DFT results

Q: What does r2SCAN give for Ca$_2$Y$_3$Pt$_2$ in C2/m, #12?
A: The volume per atom is 28.3 A^3/atom.

Task: estimate the r2SCAN result for Ni6Cu3Al in P21/m.
Answer: density of states at the Fermi level 0.79 per eV per atom